crystal & system & method & remark & K 2p core-level shift with respect to the potassium interstitial in the +1 charge state [eV] & initial-state contribution to the K 2p core-level shift relative to interstitial K in charge state +1 [eV] & final-state screening term in ΔE$_B$(K 2p) relative to K_i(q = +1) [eV] \\
\hline
α-quartz SiO$_2$ & complex formed by an interstitial potassium atom and a tin atom occupying a silicon lattice site (K$_\text{i}$–Sn$_\text{Si}$), charge +1, atom: K with 8 O at 2.43 to 2.97 Å and 4 Si at 2.96 to 3.10 Å, part of the defect & r²SCAN ΔSCF & such values missed their lab check, which had only other elements & -0.15 & -0.11 & -0.04 \\